[r2SCAN] InGaWO6 (P-421m), neutral antisite Ga on the W sublattice, 36 atoms per supercell: net spin magnetisation per cell = 2.997 μ_B, largest single-site spin moment (m_max) = 0.655 μ_B
[r2SCAN] Cd3Hg2ZnS6 (P3m1), P substitutional on S (next to 4 Cd), 1 of 18 replaced (remark: doubtful: the moment doesn't fit the electron count, so bands are partly filled on this k-mesh): net spin magnetisation per cell = 0.531 μ_B, largest single-site spin moment (m_max) = 0.122 μ_B